## triclinic Hf4TaNbSe6Te6 (P1)
HSE06+D3(BJ) results
remark: doubtful: it includes the strain energy of another functional's geometry
energy of mixing ΔE_mix (reference states: Hf2TaSe3Te3 and Hf2NbSe3Te3, both in space group Cm): -0.740 meV per atom